First-principles data

Sr₆Sn₂Si [P6̄2m] / r²SCAN / average volume per atom: 36.8 Å³ per atom
ScHfIr₂ [P4/mmm] / r²SCAN / average volume per atom: 17.1 Å³ per atom